Computed values

[ωB97M-V/SMD//B3LYP-D4] aqueous cleavage of the Si-O bond of Si(NH2)(OH)2-OSiH3 (a cluster model of silicon oxynitride) by HO2⁻ (keeping its O-O bond), 3 additional explicit H₂O, etchant at 1 mol L⁻¹, associative reaction path (remark: this method missed its lab check): electronic energy of the pre-reaction complex with respect to the separated reactants = -79.9 kJ/mol, TS1 electronic energy relative to infinitely separated reactants (Si-O bond forming, H transferring) = -32.4 kJ/mol, electronic energy of the first intermediate (adduct) relative to the separated reactants = -70.5 kJ/mol, ΔE(TS2, H transfer) relative to separated reactants = -55.7 kJ/mol, electronic energy of the addition intermediate Int2 relative to the separated-reactant asymptote = -80.4 kJ/mol, relative electronic energy of TS3 (Si–O bond forming, separated reactants = 0) = -49.6 kJ/mol
[HISS] α-quartz SiO₂, Zr_Si–Va_Si pair, total magnetization (μB): 0 for q = 0, 1 for q = -1 (remark: a lower electronic state was found; such values missed their lab check): energy released on relaxing charge state 0 from the equilibrium geometry of charge state -1 to its own = 3.14 eV, energy released on relaxing charge state -1 from the equilibrium geometry of charge state 0 to its own = 5.68 eV
[TASK] H interstitial in the interfacial region of amorphous SiO₂ on the (2̄01) surface of β-Ga₂O₃, 5.2 Å into the β-Ga2O3 from interface 2, bonded to 1 O at charge +1, bonded to 2 Ga at charge -1 (remark: one site in one model; a metastable level in HSE06; the H stays a proton, with its electrons on the stack's own atoms; the same calculation in HSE06 missed its lab check): ε(0/-1) above the β-Ga₂O₃ valence band maximum = 2.36 eV
[LAK with a full core hole on r2SCAN geometries] amorphous mixed oxide of indium, gallium and zinc in the atomic proportions 2:3:1, O atom (neighbours Zn at 2.01 Å (which has 3 O), In at 2.12 Å (5 O), In at 2.15 Å (6 O), In at 2.30 Å (6 O); 2.71 Å from the defect) at an O vacancy (charge 0; the missing O was bonded to 2 In, 1 Ga and 1 Zn; nearest metals Zn at 1.6 Å, Ga at 1.7 Å, In at 2.4 Å, In at 2.6 Å and In at 3.5 Å), 1 eV smearing, energy calibration from the experimental ZnO peak position (remark: not checked against measurements; a learned potential made the glass): maximum cross-section σ_max of the 1st of 2 O K-edge absorption peaks = 1.12 Mb, O K-edge XAS intensity at the top of peak 2 of 2 (as a cross section) = 0.74 Mb
[r2SCAN on r2SCAN+rVV10 geometries] In₂O₃(111) (bixbyite, clean surface), reacted ZrCl4 (split into Cl3Zr (on In and O) and Cl (on In)), at a coverage of 0.56/nm² (remark: other products may be lower): adsorption-induced vacuum level shift ΔE_vac (relative to the surface without adsorbate) = 0.77 eV
[RPBE] phosphorus adatom on aluminum (110) (remark: the same calculation in r2SCAN+rVV10 missed its lab check on barriers): adatom migration barrier for hopping in the most favourable direction = 0.554 eV
[r2SCAN molecular dynamics] single layer of MoS₂, modified by S→F substitution at 1.4 per nm², recoil ejection of Mo from the surface, outward normal recoil of Mo (5 Mo-S, 1 Mo-F surface bonds, depth 1.58 Å below the top atom), cell area 1.40 nm², 0 K (remark: not checked against measurements): estimated outward kinetic energy of the ejected Mo atom after a recoil of 17.59 eV = 0.15 eV, estimated outward kinetic energy of the ejected Mo atom after a recoil of 18.23 eV = 0.36 eV, estimated outward kinetic energy of the ejected Mo atom after a recoil of 19.75 eV = 1.05 eV, estimated outward kinetic energy of the ejected Mo atom after a recoil of 20.84 eV = 1.64 eV
[one-shot HSE06 on r2SCAN+rVV10 orbitals and geometries] free-standing (001) slab of monoclinic (P21/c) ZrO₂ with 6 cation layers, (2×1) slab cell, clean, 1 Mg-for-Zr substitution and 1 V_O per 54 Å² surface unit cell, dopants at the slab centre (remark: not checked against measurements; the doped film is only metastable; the k-mesh can miss a band edge): higher of the two faces' vacuum levels minus the valence band edge energy = 8.87 eV, ionization energy of the surface with the lower vacuum level = 8.62 eV, electron affinity (EA) at the higher-vacuum-level face = 3.70 eV, electron affinity of the surface with the lower vacuum level = 3.45 eV, calculated Eg (counting any surface states) = 5.17 eV
[DFT-r2SCAN] monoclinic P21/c HfO₂ with 6.25% cation-site Mg doping and 3.12% of O sites vacant for charge compensation, lattice-matched to the polar phase's (111) plane under +2% biaxial strain, own minimum-energy orientation, cation disorder from a single Hf₃₀Mg₂O₆₂ SQS (remark: not checked against measurements): relative energy (polar Pca2_1 film = 0) = -5.2 meV per formula unit
[B3LYP-D4/C-PCM] the second transition state in the aqueous cleavage of the Ti-O bond of Ti(OH)3-OTi(OH)3 (a cluster model of TiO2) by HF, 3 further explicit waters, etchant at 1 mol/L, a path on which the metal first binds the new group; at this point: Ti-O breaks: length of the Ti–O bond to the leaving group = 2.835 angstrom, magnitude of the imaginary frequency ν‡ = 65 cm-1
[DFT-r2SCAN] a-Ga-Zn-O (cation ratio Ga:Zn = 1:1), Zn atom (bonded to 4 O; 3.59 Å from the defect) at an O vacancy holding one H (charge -1; as H on metal; the missing O was bonded to 2 Ga and 1 Zn; nearest metals Zn at 1.7 Å, Ga at 1.7 Å, Ga at 2.1 Å, Zn at 3.4 Å and Ga at 3.5 Å) (remark: such values missed their lab check; a learned potential made the glass; metals trap two of the electrons): C_Q(⁶⁷Zn) = 33.5 MHz, asymmetry ηQ of the quadrupole coupling tensor = 0.76
[optB88-vdW//rev-vdW-DF2] Cu(acac)2 adsorbed on Al-terminated θ-CuAl2(001) precovered with 2.7 CH3CH(CH2)CH3 per nm², 1.83 nm² cell, acac: acetylacetonate (remark: the same calculation in rev-vdW-DF2 missed its lab check on clean surfaces; the surface itself rearranges; the layer rearranges into a higher form than its reference, and a lower one may exist; it may split as it lands; the search may have missed a lower arrangement of the layer): adsorption energy E_ads (negative = bound) = -4.91 eV